Q: What does DFT (r2SCAN) give for CaMg2As2 (space group P-3m1)?
A: The second-order elastic constant C11 is 113 GPa, the second-order elastic constant C12 is 35.5 GPa, the second-order elastic constant C13 is 26.1 GPa, the second-order elastic constant C33 is 96.0 GPa, the second-order elastic constant C44 is 43.4 GPa and the second-order elastic constant C14 is -0.3 GPa.

Task: estimate the DFT (r2SCAN) result for bismuth indate (space group C2/c).
Answer: second-order elastic constant C44 35.1 GPa, second-order elastic constant C55 47.6 GPa, second-order elastic constant C66 45.7 GPa, second-order elastic constant C15 10.0 GPa, second-order elastic constant C25 2.6 GPa and second-order elastic constant C35 -3.1 GPa

Task: estimate the DFT (r2SCAN) result for Sc2Al3Si2 (space group C2/m).
Answer: second-order elastic constant C46 2.2 GPa

Q: What does r²SCAN+U give for V12O29 (space group P-1)?
A: The second-order elastic constant C24 is 3.5 GPa, the second-order elastic constant C25 is -0.4 GPa, the second-order elastic constant C26 is -0.2 GPa, the second-order elastic constant C34 is -0.3 GPa, the second-order elastic constant C35 is -0.3 GPa and the second-order elastic constant C36 is -0.1 GPa.

Task: estimate the DFT (r2SCAN) result for Mg2PdZn (space group P4/mmm).
Answer: second-order elastic constant C11 100 GPa, second-order elastic constant C12 65.4 GPa, second-order elastic constant C13 67.5 GPa, second-order elastic constant C33 90.2 GPa, second-order elastic constant C44 63.9 GPa and second-order elastic constant C66 66.4 GPa

Task: estimate the r²SCAN+rVV10 result for La2NiBi4 (space group P-4m2).
Answer: second-order elastic constant C11 110 GPa, second-order elastic constant C12 62.9 GPa, second-order elastic constant C13 34.8 GPa, second-order elastic constant C33 89.5 GPa, second-order elastic constant C44 26.5 GPa and second-order elastic constant C66 52.1 GPa

Task: estimate the DFT (r2SCAN) result for TiMnSi (space group Pnma).
Answer: second-order elastic constant C11 242 GPa, second-order elastic constant C12 96.8 GPa, second-order elastic constant C13 42.1 GPa, second-order elastic constant C22 224 GPa, second-order elastic constant C23 76.5 GPa and second-order elastic constant C33 270 GPa

Q: What does DFT (r2SCAN) give for Ca3Pd4Sn2P2 (space group P-3m1)?
A: The second-order elastic constant C11 is 146 GPa, the second-order elastic constant C12 is 76.8 GPa, the second-order elastic constant C13 is 47.0 GPa, the second-order elastic constant C33 is 106 GPa, the second-order elastic constant C44 is 30.8 GPa and the second-order elastic constant C14 is -1.1 GPa.

Q: What does DFT (r2SCAN) give for SrPt3Ge (space group P4/nmm)?
A: The second-order elastic constant C11 is 194 GPa, the second-order elastic constant C12 is 68.3 GPa, the second-order elastic constant C13 is 120 GPa, the second-order elastic constant C33 is 225 GPa, the second-order elastic constant C44 is 64.1 GPa and the second-order elastic constant C66 is 54.7 GPa.

Task: estimate the DFT (r2SCAN) result for Sc2MgGaN (space group P4/mmm).
Answer: second-order elastic constant C11 245 GPa, second-order elastic constant C12 49.3 GPa, second-order elastic constant C13 52.3 GPa, second-order elastic constant C33 190 GPa, second-order elastic constant C44 96.3 GPa and second-order elastic constant C66 94.7 GPa

Q: What does DFT (r2SCAN) give for Zr4AlC2S (space group P-6m2)?
A: The second-order elastic constant C11 is 295 GPa, the second-order elastic constant C12 is 71.2 GPa, the second-order elastic constant C13 is 79.8 GPa, the second-order elastic constant C33 is 270 GPa and the second-order elastic constant C44 is 115 GPa.

Task: estimate the DFT (r2SCAN) result for Mn2CrSe3S (space group Cm).
Answer: second-order elastic constant C44 29.0 GPa, second-order elastic constant C55 27.0 GPa, second-order elastic constant C66 28.9 GPa, second-order elastic constant C15 -3.3 GPa, second-order elastic constant C25 -5.4 GPa and second-order elastic constant C35 -7.8 GPa

Q: What does DFT (r2SCAN) give for Ti4C3Sb (space group P63/mmc)?
A: The second-order elastic constant C11 is 351 GPa, the second-order elastic constant C12 is 124 GPa, the second-order elastic constant C13 is 99.1 GPa, the second-order elastic constant C33 is 342 GPa and the second-order elastic constant C44 is 120 GPa.

Task: estimate the DFT (r2SCAN) result for PtAu2Sn2Ge2 (space group C2/m).
Answer: second-order elastic constant C11 146 GPa, second-order elastic constant C12 60.4 GPa, second-order elastic constant C13 65.3 GPa, second-order elastic constant C22 135 GPa, second-order elastic constant C23 84.8 GPa and second-order elastic constant C33 141 GPa

Q: What does r²SCAN+rVV10 give for C14H8AgN3O3 (space group P-1)?
A: The second-order elastic constant C11 is 24.1 GPa, the second-order elastic constant C12 is 12.8 GPa, the second-order elastic constant C13 is 7.2 GPa, the second-order elastic constant C22 is 26.9 GPa, the second-order elastic constant C23 is 8.6 GPa and the second-order elastic constant C33 is 43.6 GPa.

Task: estimate the r²SCAN+U result for CaV(CO3)2 (space group R-3).
Answer: second-order elastic constant C15 -7.7 GPa

Task: estimate the r²SCAN+rVV10 result for C6H6AgNO4 (space group P21/c).
Answer: second-order elastic constant C46 -9.1 GPa

Task: estimate the DFT (r2SCAN) result for V2GeC (space group P63/mmc).
Answer: second-order elastic constant C11 301 GPa, second-order elastic constant C12 132 GPa, second-order elastic constant C13 148 GPa, second-order elastic constant C33 303 GPa and second-order elastic constant C44 163 GPa

Q: What does DFT (r2SCAN) give for Ba3MgZn8 (space group P3m1) (remark: elastically unstable)?
A: The second-order elastic constant C11 is 31.5 GPa, the second-order elastic constant C12 is 18.0 GPa, the second-order elastic constant C13 is 20.3 GPa, the second-order elastic constant C33 is 92.2 GPa, the second-order elastic constant C44 is -5.5 GPa and the second-order elastic constant C14 is -7.6 GPa.

Q: What does DFT (r2SCAN) give for In5Ga4 (space group C2/m)?
A: The second-order elastic constant C44 is 2.4 GPa, the second-order elastic constant C55 is 4.7 GPa, the second-order elastic constant C66 is 14.1 GPa, the second-order elastic constant C15 is -0.4 GPa, the second-order elastic constant C25 is -2.5 GPa and the second-order elastic constant C35 is -0.1 GPa.

Task: estimate the DFT (r2SCAN) result for Ca2ScSbO6 (space group P21/m).
Answer: second-order elastic constant C11 261 GPa, second-order elastic constant C12 91.2 GPa, second-order elastic constant C13 113 GPa, second-order elastic constant C22 292 GPa, second-order elastic constant C23 92.4 GPa and second-order elastic constant C33 285 GPa

Task: estimate the r²SCAN+rVV10 result for Pr3CCl5 (space group C2/c).
Answer: second-order elastic constant C11 78.2 GPa, second-order elastic constant C12 22.4 GPa, second-order elastic constant C13 16.7 GPa, second-order elastic constant C22 60.6 GPa, second-order elastic constant C23 33.6 GPa and second-order elastic constant C33 65.3 GPa

Task: estimate the DFT (r2SCAN) result for HfRhIr2 (space group P4/mmm).
Answer: second-order elastic constant C11 426 GPa, second-order elastic constant C12 193 GPa, second-order elastic constant C13 218 GPa, second-order elastic constant C33 408 GPa, second-order elastic constant C44 202 GPa and second-order elastic constant C66 198 GPa

Q: What does r²SCAN+rVV10 give for C12H8N4O14Pr2 (space group C2/c)?
A: The second-order elastic constant C11 is 35.5 GPa, the second-order elastic constant C12 is 17.8 GPa, the second-order elastic constant C13 is 14.6 GPa, the second-order elastic constant C22 is 79.6 GPa, the second-order elastic constant C23 is 13.7 GPa and the second-order elastic constant C33 is 72.2 GPa.